Computed values

1. triclinic silver metaantimonate (space group P-1, triclinic): DFT (r2SCAN) density 6.64 g/cm^3, E_coh per atom 3.89 eV/atom
2. tetragonal Sr4Mn2NCl9 (space group I-42m, tetragonal): r²SCAN+U+rVV10 density 3.23 g/cm^3, E_compound − E_competing phases 47 meV per atom
3. tetragonal HfTe (space group P4/nmm, tetragonal): DFT (r2SCAN) density 9.85 g/cm^3, E_coh per atom 5.10 eV/atom, density of states at the Fermi level 0.599 per eV per atom
4. trigonal Zr2SnO6 (space group P321, trigonal): r²SCAN+rVV10 density 5.92 g/cm^3, E_compound − E_competing phases 84 meV per atom, E_coh per atom 6.71 eV/atom